First-principles data

Task: estimate the r2SCAN result for orthorhombic ScCoGe in Pnma.
Answer: density 6.34 g/cm³, cohesive energy 4.90 eV/atom and states at Fermi level 0.292 per eV per atom

Q: What does r2SCAN give for Sr5VSb4 in R3?
A: The density is 4.81 g/cm³, the energy above competing phases is 52 meV/atom and the cohesive energy is 3.46 eV/atom.

Task: estimate the r2SCAN result for YNiRuIrPdZn in Cm.
Answer: density 11.07 g/cm³, energy above competing phases 72 meV/atom, cohesive energy 5.10 eV/atom and states at Fermi level 0.60 per eV per atom

Q: What does r2SCAN give for tetragonal La2Mn3ZnGe4 in P-4m2?
A: The density is 6.73 g/cm³, the energy above competing phases is -3 meV/atom, the cohesive energy is 4.08 eV/atom and the states at Fermi level is 0.26 per eV per atom.

Task: estimate the r2SCAN result for orthorhombic ZnRu2O5 in Cmcm.
Answer: density 6.04 g/cm³, energy above competing phases 209 meV/atom and cohesive energy 4.63 eV/atom

Q: What does r2SCAN give for trigonal FePdPtCr2Te4 in P3m1?
A: The density is 7.21 g/cm³, the energy above competing phases is 204 meV/atom, the cohesive energy is 3.60 eV/atom and the states at Fermi level is 0.27 per eV per atom.

Q: What does r2SCAN+rVV10 give for hexagonal CoTe in P63/mmc?
A: The density is 8.45 g/cm³, the cohesive energy is 3.81 eV/atom and the states at Fermi level is 0.307 per eV per atom.
As measured, CoTe (P63/mmc) has a density of 8.77 g/cm³ (B8).

Q: What does r2SCAN give for Ti2C in Fd-3m?
A: The density is 4.47 g/cm³, the cohesive energy is 6.41 eV/atom and the states at Fermi level is 0.376 per eV per atom.

Task: estimate the r2SCAN+rVV10 result for monoclinic BiGaO3 in Pm.
Answer: density 8.45 g/cm³ and cohesive energy 4.53 eV/atom

Q: What does r2SCAN+rVV10 give for Ni2ZrTe3 in P21/m?
A: The density is 6.83 g/cm³, the energy above competing phases is 22 meV/atom, the cohesive energy is 4.47 eV/atom and the states at Fermi level is 0.69 per eV per atom.

Task: estimate the r2SCAN result for cubic Zr6AlGe in Fm-3m.
Answer: density 6.51 g/cm³, energy above competing phases 110 meV/atom, cohesive energy 5.55 eV/atom and states at Fermi level 0.66 per eV per atom

Task: estimate the r2SCAN+U+rVV10 result for BiNi3O6 in P212121.
Answer: density 7.64 g/cm³, energy above competing phases 67 meV/atom and states at Fermi level 0.20 per eV per atom

Q: What does r2SCAN+rVV10 give for monoclinic Mg2O(CN2) in C2/m?
A: The density is 2.89 g/cm³ and the cohesive energy is 5.46 eV/atom.

Q: What does r2SCAN give for orthorhombic Mn4BeAlB4 in Pmmm?
A: The density is 5.51 g/cm³, the energy above competing phases is 41 meV/atom, the cohesive energy is 4.87 eV/atom and the states at Fermi level is 0.38 per eV per atom.

Q: What does r2SCAN+rVV10 give for orthorhombic GaGe3Sb in Imma?
A: The density is 5.42 g/cm³, the energy above competing phases is 89 meV/atom, the cohesive energy is 3.60 eV/atom and the states at Fermi level is 0.07 per eV per atom.

Task: estimate the r2SCAN result for rhombohedral Ba3IrO6 in R-3.
Answer: density 6.57 g/cm³ and cohesive energy 5.24 eV/atom